Simulation summary

PBEsol run on Ga₂AlAs₃ in #44, uniaxial strain ∥ [010]: -1.6% finished: maximum first-shell bond length around arsenic = 2.464 angstrom, mean transverse normal strain = 0.391 %
PBE run on GaAlAs2 in C222, +1.5% biaxial strain in the (010) plane finished: maximum first-shell bond length around arsenic = 2.512 angstrom, out-of-plane strain normal to (010) = -1.376 %